First-principles data

Compound	Symmetry	Functional	Mean Bader charge (V) [e]	Mean Bader charge (Al) [e]
V5Al2	C2/m	DFT (r2SCAN)	0.07	-0.18